Simulation summary

Within r2SCAN+rVV10, the etch step (*O)3SiH + HF(g) + HF(g) → (*O)3SiF + HF(g) + H2(g) (HF replacing H, with a second HF as the proton's relay) on α-cristobalite SiO2(101) with 4.9 Si-H per nm² (1.63 nm² surface cell) is found to have a lower bound on the wavenumber of the unstable (imaginary) mode at the TS of 957 cm^-1.
Within HSE, Mg on Zn's site next to a vacancy of Zn in InGaZnO4 (P2/m) (Ga and Zn ordered in rows, charge -1, spin 1/2, about C1 symmetry, nucleus: Zn with 4 O at 1.97 to 1.99 Å, 1.99 Å from the atom with the most spin) (remark: this charge is never the stable one; the isotropic part lacks core polarization) is found to have an isotropic part of the zinc-67 hyperfine coupling of -15.6 MHz and a ⁶⁷Zn anisotropic hyperfine constant b (A∥ = a + 2b) of -1.15 MHz.